Calculated properties

crystal  space group  theory  result
CsKZn2Cl6  C2/c  r2SCAN+rVV10  energy above hull 33 meV/atom; cohesive energy 3.10 eV/atom; density 2.80 g/cm³
Mg4Ga5Al2  P2/m  r2SCAN meta-GGA  formation energy -0.06 eV/atom
Y2IrPtGa4  Amm2  r2SCAN meta-GGA  bulk modulus 112 GPa
Zr4AlPN2  P-6m2  r2SCAN meta-GGA  interband ε2 (0.5 eV) 40; interband ε2 (0.75 eV) 44; interband ε2 (1 eV) 35; interband ε2 (1.25 eV) 30; interband ε2 (1.5 eV) 26; interband ε2 (2 eV) 21
Rb2HfI5Br  I4mm  r2SCAN+rVV10  energy above hull 12 meV/atom; cohesive energy 3.36 eV/atom; density 4.84 g/cm³; formation energy with spin-orbit coupling -1.444 eV/atom
La2Cu2Al  Immm  r2SCAN meta-GGA  mean Bader basin volume (La) 24.5 Å³; mean Bader basin volume (Cu) 21.4 Å³; mean Bader basin volume (Al) 20.4 Å³
Ba2CaZn3F12  R-3m  r2SCAN meta-GGA  nearest neighbours (Zn–F) 1.99 Å; nearest neighbours (Ca–F) 2.45 Å; nearest neighbours (Ba–F) 2.53 Å
La2Cu4AgAl3  P-4m2  r2SCAN meta-GGA  mean Bader charge (La) 1.51 e; mean Bader charge (Cu) -1.29 e; mean Bader charge (Ag) -0.53 e; mean Bader charge (Al) 0.89 e